- NiSbAs in Pmn2$_1$, (100) face, thickness t = 9.3 Å: DFT-PBEsol work function 4.72 eV
- Sr2NiCuAs2 in P-6m2, neutral Cu-on-As antisite (next to 3 Cu), 24-atom cell, from the pure elements: hybrid DFT (HSE06) (remark: doubtful: it includes the strain energy of another functional's geometry) defect formation energy 3.06 eV
- AgNa$_4$I$_5$ in R$\bar{3}$m, (11$\bar{2}$0) face, thickness t = 8.9 Å: r2SCAN+rVV10 surface energy 0.30 J/m²
- Ti$_2$ZrBa$_3$O$_9$ in Amm2, F-on-O substitution (next to 1 Ti), 1 of 18 replaced: DFT (r2SCAN) theoretical largest gap near E$_F$ 2.305 eV, theoretical highest occupied to lowest unoccupied eigenvalue gap 0.000 eV